HSE06 run on YNi2Al2 (I4/mmm), (100) surface, 7.9 Å film (remark: doubtful) finished: density of states within about 0.2 eV of the Fermi level = 0.475 states/eV per atom
WC run on Ti4RuPd (P4/mmm) finished: density of states within about 0.2 eV of the Fermi level = 0.720 states/eV per atom
PBEsol+SOC run on BaCrS3 (P63/mmc), (10-10) slab, thickness t = 5.7 Å finished: density of states within about 0.2 eV of the Fermi level = 0.653 states/eV per atom, largest spin moment on one atom = 1.844 μB, largest orbital moment on one atom, in size = 0.017 μB
PBEsol run on TiVSi4 (C2/m), (001) slab, thickness t = 7.1 Å finished: density of states within about 0.2 eV of the Fermi level = 0.398 states/eV per atom
HSE06 run on MgSc3Ru2 (P4/mmm), (110) slab, thickness t = 4.5 Å (remark: doubtful) finished: density of states within about 0.2 eV of the Fermi level = 0.642 states/eV per atom
PBEsol run on In6Sn7 (R-3m), (10-11) surface, 10.9 Å film finished: density of states within about 0.2 eV of the Fermi level = 0.531 states/eV per atom
PBEsol run on ScV2 (I4/mmm), (110) surface, 11.2 Å film finished: density of states within about 0.2 eV of the Fermi level = 1.312 states/eV per atom
HSE06 run on NbWMo2 (Immm), (010) slab, thickness t = 9.0 Å finished: density of states within about 0.2 eV of the Fermi level = 0.562 states/eV per atom
r2SCAN+rVV10 run on La2Ni3Ge (P-6m2) finished: density of states within about 0.2 eV of the Fermi level = 0.645 states/eV per atom
BEEF-vdW run on CaSc4Ni5 (P4/mmm) finished: density of states within about 0.2 eV of the Fermi level = 0.624 states/eV per atom
r²SCAN run on B1 NpTe (remark: doubtful: the run may have ended in a false, metastable or unconverged electronic or spin state) finished: density of states within about 0.2 eV of the Fermi level = 2.319 states/eV per atom, mean Fermi velocity = 1.307 10⁵ m/s, spin polarisation near the Fermi level = 82.12 %, largest spin moment on one atom = 4.132 μB
HSE06 run on Zr8N2O (C2/m), (010) slab, thickness t = 11.5 Å finished: density of states within about 0.2 eV of the Fermi level = 0.496 states/eV per atom